{"formula": "Cu₃Al₂", "sg": "#139", "xc": "HSE06", "DOS within ~0.2 eV of EF [states/eV per atom]": 0.174}